First-principles data

* BaAg₂GaAl in Imm2, No. 44: DFT (r2SCAN) E_f -0.29 eV atom⁻¹
* K3PdH3 in P42/mnm: DFT (r2SCAN) number of 3p electrons per potassium atom in filled states 6.0, mean energy of the filled potassium 3p states measured from the valence band edge -13.88 eV, number of 4d electrons per palladium atom in filled states 9.6, mean energy of the filled palladium 4d states measured from the valence band edge -0.66 eV, number of 1s electrons per hydrogen atom in filled states 1.4, mean energy of the filled hydrogen 1s states measured from the valence band edge -2.07 eV
* Cs₂Ca₃Br₈ in C2/m, No. 12: hybrid DFT (HSE06) theoretical E_g^dir 5.76 eV, theoretical E_g (with SOC) 5.62 eV
* KSb(NO3)F3 in Pbca: DFT (r2SCAN) number of 2p electrons per nitrogen atom in filled states 1.8, mean energy of the filled nitrogen 2p states measured from the valence band edge -7.70 eV, number of 2p electrons per oxygen atom in filled states 4.5, mean energy of the filled oxygen 2p states measured from the valence band edge -3.12 eV, number of 2p electrons per fluorine atom in filled states 5.6, mean energy of the filled fluorine 2p states measured from the valence band edge -3.43 eV
* AcCdSi in Imma, No. 74: DFT (r2SCAN) unscreened free-carrier plasma energy ħω_p 3.77 eV, smallest principal Drude plasma energy ħω_p 2.82 eV, lowest plasmon energy 11.57 eV, solar absorptance α_s (opaque) 47 %, visible light transmittance of a 10 nm film 25 %, spectral extent of optical hyperbolicity 0.00 eV
* Sc₃Pt₄Zn in P4/mmm, No. 123: DFT (r2SCAN) DOS at the Fermi level 0.40 per eV per atom
* Ag₃Te₂ in Ibam, No. 72: DFT (r2SCAN) E_f -0.06 eV atom⁻¹
* Au₃Sb in Pmmn, No. 59: DFT (r2SCAN) R at λ = 450 nm 68 %, R at λ = 550 nm 73 %, R at λ = 633 nm 75 %, R at λ = 650 nm 75 %